Calculated properties

crystal; symmetry; functional; result
Pt2ZnIn2; Immm, #71; r2SCAN; "5p orbital population per In atom (occupied states) 2.2; indium 5p band centre (filled states only, Fermi level at zero) -4.05 eV"
C4H12O3P2; C2/c; r²SCAN+rVV10; "2p orbital population per C atom (occupied states) 3.6; occupied C 2p band center relative to the valence band maximum -3.70 eV; 1s orbital population per H atom (occupied states) 0.7; occupied H 1s band center relative to the valence band maximum -4.83 eV; 3p orbital population per P atom (occupied states) 1.6; occupied P 3p band center relative to the valence band maximum -5.07 eV"
C11H8BrN3O; P-1, #2; r²SCAN+rVV10; "2p orbital population per N atom (occupied states) 3.5; occupied N 2p band center relative to the valence band maximum -4.82 eV; 4p orbital population per Br atom (occupied states) 5.0; occupied Br 4p band center relative to the valence band maximum -2.55 eV"
Fr2Hg3Sn2S8; P-1, #2; r²SCAN+rVV10; "5d orbital population per Hg atom (occupied states) 9.9; occupied Hg 5d band center relative to the valence band maximum -6.18 eV; 5s orbital population per Sn atom (occupied states) 1.2; occupied Sn 5s band center relative to the valence band maximum -8.06 eV; 5p orbital population per Sn atom (occupied states) 2.0; 3p orbital population per S atom (occupied states) 4.8"
K3Ta2S11; C2/c, #15; r²SCAN+rVV10; "3p orbital population per K atom (occupied states) 6.0; occupied K 3p band center relative to the valence band maximum -13.35 eV; 5d orbital population per Ta atom (occupied states) 3.7; 3p orbital population per S atom (occupied states) 4.4; occupied S 3p band center relative to the valence band maximum -3.00 eV"
CaMg4Au; Pmma; r2SCAN; "5d orbital population per Au atom (occupied states) 9.8; gold 5d band centre (filled states only, Fermi level at zero) -5.30 eV"
TiNbB4; P6/mmm, #191; r2SCAN; "3d orbital population per Ti atom (occupied states) 2.9; titanium 3d band centre (filled states only, Fermi level at zero) -3.62 eV; 4d orbital population per Nb atom (occupied states) 4.1; niobium 4d band centre (filled states only, Fermi level at zero) -4.48 eV; 2p orbital population per B atom (occupied states) 2.5; boron 2p band centre (filled states only, Fermi level at zero) -5.88 eV"
Fe4Pd5Pt; P4/mmm; r2SCAN; "3d orbital population per Fe atom (occupied states) 6.5; iron 3d band centre (filled states only, Fermi level at zero) -3.26 eV; 4d orbital population per Pd atom (occupied states) 9.3; palladium 4d band centre (filled states only, Fermi level at zero) -3.37 eV; 5d orbital population per Pt atom (occupied states) 9.0; platinum 5d band centre (filled states only, Fermi level at zero) -2.85 eV"
Hf3Ni4Bi2Sb2; I-42m, #121; r2SCAN; "6p orbital population per Bi atom (occupied states) 3.7; occupied Bi 6p band center relative to the valence band maximum -2.99 eV; 5s orbital population per Sb atom (occupied states) 1.5; occupied Sb 5s band center relative to the valence band maximum -10.14 eV; 5p orbital population per Sb atom (occupied states) 3.7; occupied Sb 5p band center relative to the valence band maximum -3.59 eV"
NiAgIn4; P4/mmm, #123; r2SCAN; "3d orbital population per Ni atom (occupied states) 8.9; nickel 3d band centre (filled states only, Fermi level at zero) -1.75 eV; 4d orbital population per Ag atom (occupied states) 9.7; silver 4d band centre (filled states only, Fermi level at zero) -5.64 eV; 5s orbital population per In atom (occupied states) 1.2; indium 5s band centre (filled states only, Fermi level at zero) -5.69 eV"
AuSbSe3; C2/m; r²SCAN+rVV10; "5d orbital population per Au atom (occupied states) 9.3; occupied Au 5d band center relative to the valence band maximum -4.48 eV; 5s orbital population per Sb atom (occupied states) 1.8; occupied Sb 5s band center relative to the valence band maximum -8.98 eV; 5p orbital population per Sb atom (occupied states) 2.5; 4p orbital population per Se atom (occupied states) 4.4"
V12MnSi3; Pmmm, #47; r2SCAN; "3d orbital population per V atom (occupied states) 4.0; vanadium 3d band centre (filled states only, Fermi level at zero) -1.64 eV; 3d orbital population per Mn atom (occupied states) 5.8; manganese 3d band centre (filled states only, Fermi level at zero) -2.22 eV; 3p orbital population per Si atom (occupied states) 3.2; silicon 3p band centre (filled states only, Fermi level at zero) -3.63 eV"
La2Co12As7; P-6; r2SCAN; "5d orbital population per La atom (occupied states) 2.5; 4f orbital population per La atom (occupied states) 0.2; lanthanum 4f band centre (filled states only, Fermi level at zero) -1.81 eV; 3d orbital population per Co atom (occupied states) 7.9; cobalt 3d band centre (filled states only, Fermi level at zero) -1.89 eV; 4s orbital population per As atom (occupied states) 1.6"
PdRhTe; Pnma, #62; r2SCAN; "5p orbital population per Te atom (occupied states) 3.9; tellurium 5p band centre (filled states only, Fermi level at zero) -5.05 eV"
AgBi2RuO6; R3, #146; r2SCAN; "4d orbital population per Ru atom (occupied states) 5.7; occupied Ru 4d band center relative to the valence band maximum -4.15 eV; 2p orbital population per O atom (occupied states) 4.9; occupied O 2p band center relative to the valence band maximum -3.60 eV"
C11H15FN2O5; C2, #5; r²SCAN+rVV10; "2p orbital population per C atom (occupied states) 2.5; occupied C 2p band center relative to the valence band maximum -5.29 eV; 1s orbital population per H atom (occupied states) 0.6; occupied H 1s band center relative to the valence band maximum -5.11 eV; 2p orbital population per O atom (occupied states) 4.6; occupied O 2p band center relative to the valence band maximum -3.55 eV"
TiNb4In; Cmmm; r2SCAN; "5p orbital population per In atom (occupied states) 2.5; indium 5p band centre (filled states only, Fermi level at zero) -2.49 eV"
CsCdPuTe3; Cmcm, #63; r²SCAN+rVV10; "5p orbital population per Cs atom (occupied states) 6.0; occupied Cs 5p band center relative to the valence band maximum -8.88 eV; 4d orbital population per Cd atom (occupied states) 10; occupied Cd 4d band center relative to the valence band maximum -8.92 eV; 6d orbital population per Pu atom (occupied states) 2.2; 5f orbital population per Pu atom (occupied states) 5.4"
RbIrCdIn2; P4/mmm, #123; r2SCAN; "5s orbital population per In atom (occupied states) 1.4; indium 5s band centre (filled states only, Fermi level at zero) -5.75 eV; 5p orbital population per In atom (occupied states) 2.1; indium 5p band centre (filled states only, Fermi level at zero) -2.80 eV"
MgTiRhIr; F-43m; r2SCAN; "3d orbital population per Ti atom (occupied states) 2.8; titanium 3d band centre (filled states only, Fermi level at zero) -2.93 eV; 4d orbital population per Rh atom (occupied states) 8.5; rhodium 4d band centre (filled states only, Fermi level at zero) -3.14 eV; 5d orbital population per Ir atom (occupied states) 8.2; iridium 5d band centre (filled states only, Fermi level at zero) -3.29 eV"
Li2CeLuF8; I-4; r²SCAN+U; "4f orbital population per Lu atom (occupied states) 14; occupied Lu 4f band center relative to the valence band maximum -4.16 eV; 2p orbital population per F atom (occupied states) 5.6; occupied F 2p band center relative to the valence band maximum -5.72 eV"
CaGaNpCl6; P-31c, #163; r²SCAN+U; "3p orbital population per Cl atom (occupied states) 5.5; occupied Cl 3p band center relative to the valence band maximum -3.09 eV"
K7O2IBr2; I4/mmm, #139; r²SCAN+rVV10; "3p orbital population per K atom (occupied states) 6.0; occupied K 3p band center relative to the valence band maximum -14.13 eV; 2p orbital population per O atom (occupied states) 5.4; occupied O 2p band center relative to the valence band maximum -0.50 eV; 5p orbital population per I atom (occupied states) 5.6; occupied I 5p band center relative to the valence band maximum -3.83 eV"
Sr2Ge2Bi; P4/mbm, #127; r²SCAN+rVV10; "6p orbital population per Bi atom (occupied states) 3.6; bismuth 6p band centre (filled states only, Fermi level at zero) -2.52 eV"